ZrO2 (P42/nmc): theory against experiment

Lattice thermal conductivity at 300 K
- lab: 2.3 W/(m K) (thermal conductivity, TZP ceramic)
- lab: 2.5 W/(m K) (thermal conductivity, tetragonal, ceramic, 293 K, Y2O3-stabilised (Y-TZP))
- lab: 3 W/(m K) (thermal conductivity, tetragonal (Y-TZP), ceramic, yttria-stabilised)
- calculated, Boltzmann equation in PET-OMAD (on a structure that the potential relaxed and DFT didn't), by the Boltzmann equation in a learned potential: 5.5 W/(m K)